First-principles data

We ran r2SCAN+rVV10 on ReSSe (R3m) and found that its density of states within about 0.2 eV of the Fermi level is 0.690 states/eV per atom and its mean Fermi velocity is 3.526 10⁵ m/s. When hexagonal BaVS3 (P63/mmc) is calculated with DFT (LDA), the density of states within about 0.2 eV of the Fermi level is 0.697 states/eV per atom, the spin polarisation near the Fermi level is 80.82 % and the largest spin moment on one atom is 0.766 μB. When AlCu (R-3m) is calculated with DFT-PBEsol, the density of states within about 0.2 eV of the Fermi level is 0.312 states/eV per atom and the mean Fermi velocity is 9.833 10⁵ m/s. When LiCuO4 (Amm2) (on the lattice of AgCuO4) is calculated with DFT-PBE, the density of states within about 0.2 eV of the Fermi level is 1.130 states/eV per atom.